DFT results

Compound & Space group & System & Theory & Remark & Result \\
\hline
Hf3SiO & Cmcm & on the lattice of Ti3SiO & HISS & - & theoretical energy band gap 0.00 eV \\
ZrMn4In & F-43m & spins tetrahedral & r2SCAN & doubtful & E − E(FM start) 38.91 meV per Mn atom \\